[AM05] Ta3Pd [Pm-3n]: cell volume per atom = 16.9 Å^3/atom
[DFT (r2SCAN)] CdSiP2 [I-42d], -0.75% biaxial strain in the (001) plane: cell volume per atom = 21.1 Å^3/atom
[DFT-PBEsol] Mn4Fe2PbSn [P-4m2] (remark: not the ground state; doubtful: the cells may be in different spin or electronic states, so their differences needn't come from the stated change): cell volume per atom = 13.8 Å^3/atom
[DFT-PBEsol] Ba4BiO6 [R-3c]: cell volume per atom = 18.6 Å^3/atom